| Crystal | Space group | Theory | Real part of the dielectric function at 633 nm | Dielectric loss factor ε″ at 633 nm wavelength |
|---|---|---|---|---|
| AlRu4Sc5 | P4/mmm, #123 | r2SCAN | 6.4 | 13 |